Calculations on a neutral Rb self-interstitial (Rb_i) in rubidium potassium selenide RbKSe5 (space group Cm) (vs. pure elements, 28 atoms/cell) with r2SCAN yield a formation energy of -0.42 eV.
Calculations on the Cr-Mn compound Cr3Mn4 (space group I4/mmm) with PBEsol yield a formation energy of 0.04 eV per atom.